compound & case & method & remark & ligand-uptake reaction energy [eV] \\
\hline
fluorinated wurtzite ZnO(10-10), with 11.9 F per nm² & reaction Zn(NMe3)* + NMe3(g) → Zn(NMe3)2* at a top Zn atom (originally bonded to 4 F and 1 O), 1.34 nm² cell & RPBE//r²SCAN+rVV10 & not checked against measurements; a state may be metastable; the surface is metastable, as it has a lower form & 0.41 \\
amorphous HfO2 with 6.7 F per nm² & reaction Hf(Me2amd)* + F* + H(Me2amd)(g) → Hf(Me2amd)2* + HF(g) (Me2amd = N,N'-dimethylacetamidinate) at a top Hf atom (originally bonded to 5 F and 1 O), 1.19 nm² cell & HSE06-D3(BJ)//r²SCAN+rVV10 & not checked against measurements; a state may be metastable; crowded by its periodic images; one patch of a glass that a learned potential made; the surface is metastable, as it has a lower form & 0.04 \\
amorphous Al$_{2}$O$_{3}$ with 7.2 F/nm² & reaction Al(acac)2* + F* + Hacac(g) → Al(acac)3* + HF(g) at a top Al atom (originally bonded to 2 O and 2 F), 1.11 nm² supercell & RPBE//r²SCAN+rVV10 & not checked against measurements; a state may be metastable; crowded by its periodic images; one patch of a glass that a learned potential made; the surface is metastable, as it has a lower form & 0.70 \\
β-ZrF$_{4}$(100) with one ZrF$_{4}$ adunit & reaction Zr* + F* + Si(CH3)3(OCH3)(g) → Zr(OCH3)* + SiF(CH3)3(g) at the added Zr atom (originally bonded to 6 F), 1.54 nm² supercell & RPBE//r²SCAN+rVV10 & not checked against measurements; a state may be metastable & -0.13 \\
bare bixbyite In2O3(111) & reaction In* + HCOOH(g) → In(HCOO)* + H* (on O) at a top In atom (originally bonded to 5 O), 1.78 nm² cell & RPBE//r²SCAN+rVV10 & not checked against measurements; a state may be metastable & -1.09 \\
α-AlF$_{3}$(01$\bar{1}$2), five-coordinated site & reaction AlCl2* + F* + SiCl4(g) → AlCl3* + SiFCl3(g) at a top Al atom (originally bonded to 5 F), 1.92 nm² supercell & RPBE//r²SCAN+rVV10 & not checked against measurements; a state may be metastable & 0.22 \\
fluorinated β-Ga$_{2}$O$_{3}$(010), θ(F) = 11.6 nm⁻² & reaction Ga(acac)* + F* + Hacac(g) → Ga(acac)2* + HF(g) at a top Ga atom (originally bonded to 3 F and 2 O), 1.37 nm² supercell & rev-vdW-DF2//r²SCAN+rVV10 & not checked against measurements; a state may be metastable; the surface is metastable, as it has a lower form & -0.05 \\
NiCl$_{2}$(10$\bar{1}$4) slab & reaction Ni(CNCH3)* + CNCH3(g) → Ni(CNCH3)2* at a top Ni atom (originally bonded to 5 Cl), 1.44 nm² supercell & HSE06-D3(BJ)//r²SCAN+rVV10 & not checked against measurements & -0.65 \\
fluorinated rutile SnO$_{2}$(110) (9.3 F/nm²) & reaction Sn* + F* + HCl(g) → SnCl* + HF(g) at a top Sn atom (originally bonded to 5 O and 1 F), 1.29 nm² supercell & HSE06-D3(BJ)//r²SCAN+rVV10 & not checked against measurements; sensitive to the slab's thickness & -0.38 \\
ZnF$_{2}$(110) slab & reaction Zn* + NH3(g) → Zn(NH3)* at a top Zn atom (originally bonded to 5 F), 1.65 nm² supercell & ωB97M-V//r²SCAN+rVV10 & not checked against measurements & -1.55 \\
HfF$_{4}$(100) slab & reaction Hf* + F* + Sn(acac)2(g) → Hf(acac)* + SnF(acac)(g) at a top Hf atom (originally bonded to 6 F), 1.52 nm² supercell & RPBE//r²SCAN+rVV10 & not checked against measurements & -0.65 \\
fluorine-terminated m-ZrO$_{2}$($\bar{1}$11) with a F surface density of 18.0 nm⁻² & reaction ZrBr* + F* + SiBr4(g) → ZrBr2* + SiFBr3(g) at a top Zr atom (originally bonded to already come out onto the surface, 6.4 Å from its site, and has 6 F), 1.33 nm² cell of a rebuilt version of the surface & r²SCAN+rVV10 & not checked against measurements; a state may be metastable; the surface has many rebuilt forms, and lower ones may exist; the surface is metastable, as it has a lower form & -0.31 \\